First-principles data

r2SCAN+rVV10 gives KCaI3 (Cmcm) a hole mass (along c) of 1.5 m_e, a hole mass (along b) of 1.7 m_e and a hole mass (along a) of 1.9 m_e.

r2SCAN+U predicts that Co₄La₂Sr₂Ba₄O₁₅ (Cc) has a hole mass (at 9° from [10−1]) of 14 m_e, a hole mass (along b) of 22 m_e and a hole mass (at 22° from the normal to the ab plane) of 29 m_e.

r2SCAN+rVV10 gives ScPSe₂S₂ (P1̄) a hole mass (at 2° from b) of 0.69 m_e, a hole mass (along [10−1]) of 2.3 m_e and a hole mass (at 15° from [101]) of 7.9 m_e.

r²SCAN gives CsLuB₄H₁₆ (I4₁/a) a hole mass (in the ab plane) of 11 m_e and a hole mass (along c) of 8.0 m_e.

r²SCAN predicts that K₃ScB₂O₆ (P3̄m1) has a hole mass (in the ab plane) of 1.2 m_e.

r2SCAN+rVV10 predicts that Cu₂RbBr₃ (Cmcm) has a hole mass (along c) of 9.1 m_e, a hole mass (along b) of 18 m_e and a hole mass (along a) of 23 m_e.

r²SCAN predicts that Li₆TeS₂ (I4/mmm) has a hole mass (in the ab plane) of 0.52 m_e.

r²SCAN predicts that CuFr₃F₆ (P1̄) has a hole mass (at 5° from [1−10]) of 24 m_e, a hole mass (at 20° from [11−1]) of 24 m_e and a hole mass (at 15° from [011]) of 25 m_e.